Calculated properties

Within HSE06, Mo replacing Hf (12-fold site) in Hf5 Te4 [I4/m, no. 87] (20% Mo) is found to have a density of states within about 0.4 eV of the Fermi level of 0.372 states/eV per atom.
Within PBEsol, Cd2 Cu3 Mg1 Y3 [Amm2, no. 38] is found to have a density of states within about 0.4 eV of the Fermi level of 0.746 states/eV per atom, a highest zone-centre vibration of the computed cell of 253.6 cm⁻¹ and an energy of mixing from MgYCu and CdYCu in the P-62m structure of -6.599 meV/atom.
A substitutional Cu atom (site 2 of 2) in 4H hexagonal Ag (1 in 36) was studied in r2SCAN+SOC, where its density of states within about 0.4 eV of the Fermi level equals 0.266 states/eV per atom.
C1 S1 V2 [R-3m, no. 166] was studied in r2SCAN+SOC, where its density of states within about 0.4 eV of the Fermi level equals 0.663 states/eV per atom.
Ga1 Si3 Y3 [Imm2, no. 44] was studied in PBEsol, where its density of states within about 0.4 eV of the Fermi level equals 0.452 states/eV per atom.
Within r2SCAN, a neutral Hf monovacancy (next to 12 Fe, 1 Hf and 3 V) in Fe8 Hf3 V1 [R3m, no. 160] (36-atom cell) (remark: doubtful) is found to have a density of states within about 0.4 eV of the Fermi level of 0.582 states/eV per atom, a spin polarisation near the Fermi level of -19.61 %, a net spin moment of the cell of 41.03 μB and a largest spin moment on one atom of 2.541 μB.
Hf2Zr3MoN6 [P31m] was studied in WC, where its density of states within about 0.4 eV of the Fermi level equals 0.368 states/eV per atom.
Within r2SCAN, a neutral Mn monovacancy in Co7 Mn1 [P4/mmm, no. 123] (32-atom cell) is found to have a density of states within about 0.4 eV of the Fermi level of 0.726 states/eV per atom, a spin polarisation near the Fermi level of -62.08 %, a net spin moment of the cell of 62.05 μB and a largest spin moment on one atom of 3.623 μB.
Within optPBE-vdW, Cd replacing Mg in half-Heusler MgNiSb (1 in 8) is found to have a density of states within about 0.4 eV of the Fermi level of 0.496 states/eV per atom.
Within HSE06, Bi replacing Sn (site 1 of 2) in Ni15 Sb1 Sn4 [P4/mmm, no. 123] (25% Bi) (remark: doubtful: the average over energy may be far from the value at the Fermi level itself, and can even change the other way) is found to have a density of states within about 0.4 eV of the Fermi level of 0.347 states/eV per atom.
Neutral Al on the Ga site in Al1 Ca1 Ga2 Pd4 [R-3m, no. 166] (32-atom cell) was studied in PBEsol, where its density of states within about 0.4 eV of the Fermi level equals 0.331 states/eV per atom.
A neutral Zr monovacancy (14-fold site) in Al2 Sn1 Zr5 [Fmmm, no. 69] (32-atom cell) was studied in HSE06, where its density of states within about 0.4 eV of the Fermi level equals 0.746 states/eV per atom.
YNiSi [I41md] was studied in HSE06, where its density of states within about 0.4 eV of the Fermi level equals 0.500 states/eV per atom.
A neutral Rh vacancy (4-fold site) in La2Rh3AuGa4 [P-4m2] (30-atom cell) was studied in WC, where its density of states within about 0.4 eV of the Fermi level equals 0.698 states/eV per atom.
Co12 Mo1 Nb2 Ta1 [I4mm, no. 107] was studied in r2SCAN, where its density of states within about 0.4 eV of the Fermi level equals 0.800 states/eV per atom.
Neutral interstitial He in Mg2 Sr1 Zn9 [C2/m, no. 12] (36-atom cell) was studied in r2SCAN, where its density of states within about 0.4 eV of the Fermi level equals 0.272 states/eV per atom.
Within HISS, a neutral Co monovacancy (6-fold site) in Co5 Ni1 S8 [I-4m2, no. 119] (28-atom cell) is found to have a density of states within about 0.4 eV of the Fermi level of 0.173 states/eV per atom.
Within r2SCAN, Ir replacing Rh in Co1 Rh2 Sc4 Zn1 [R-3m, no. 166] (1 in 8) is found to have a density of states within about 0.4 eV of the Fermi level of 0.499 states/eV per atom.
Ni substituting for Rh (next to 8 Rh and 4 V) in VRh6Ga [P4/mmm] (1 in 24) was studied in PBEsol, where its density of states within about 0.4 eV of the Fermi level equals 0.901 states/eV per atom.
Sn1 Ti1 Zr1 [P-62m, no. 189] was studied in PBEsol, where its density of states within about 0.4 eV of the Fermi level equals 0.763 states/eV per atom.
The neutral Pd self-interstitial in Bi2 Pd3 S2 [I213, no. 199] (28-atom cell) was studied in r2SCAN+rVV10, where its density of states within about 0.4 eV of the Fermi level equals 0.268 states/eV per atom.
Mg substituting for Bi in Ti3Bi [Pm-3n] (1 in 8) was studied in SCAN, where its density of states within about 0.4 eV of the Fermi level equals 1.449 states/eV per atom.
Within r2SCAN+SOC, Ga4 Ir1 Pd3 Y2 [P-4m2, no. 115] is found to have a density of states within about 0.4 eV of the Fermi level of 0.504 states/eV per atom.
Neutral Bi on the In site (4-fold site) in Au2 Bi1 In2 Sn1 [R3m, no. 160] (24-atom cell) was studied in PBEsol, where its density of states within about 0.4 eV of the Fermi level equals 0.412 states/eV per atom.